First-principles data

[r2SCAN+U] MoO2 in Pbcn: net magnetization = 0.67 μ_B/atom
[r2SCAN] BaCu2GeS4 in P3_121, #152: net magnetization = 0.00 μ_B/atom
[r2SCAN+rVV10] Ba2TeS in R-3m: net magnetization = 0.00 μ_B/atom
[r2SCAN] Ge2O5Zn in P2_1/c, #14: net magnetization = 0.00 μ_B/atom
[HSE06+D3] SSb2Se2 in R-3m, #166: net magnetization = 0.00 μ_B/atom
[r2SCAN] As6Ge4HgIn4Si5 in Cc, #9: net magnetization = 0.00 μ_B/atom
[r2SCAN] AgCa8Gd15O32 in C2/m, #12 (remark: the magnetic order is undecided): net magnetization = 0.12 μ_B/atom
[HSE06] Ga2Mn3O8 in C2/m, #12: net magnetization = 0.00 μ_B/atom
[r2SCAN] C6Nb2Sb2Ti7 in C2/m, #12: net magnetization = 0.00 μ_B/atom
[r2SCAN] Ag36Li12Po5Te2 in P-3, #147: net magnetization = 0.00 μ_B/atom
[HSE06] Ca2VO4 in Pbam (remark: the magnetic order is undecided): net magnetization = 0.14 μ_B/atom
[r2SCAN] CuNNa2 in P-3m1, #164: net magnetization = 0.00 μ_B/atom